DFT results

[r2SCAN meta-GGA] tetragonal U₂RuC₂ (112) [I4/mmm]: surface energy σ = 1.80 J/m²
[r2SCAN+rVV10] orthorhombic LaCrSe₃ (103) [Pnma]: surface energy σ = 0.95 J/m²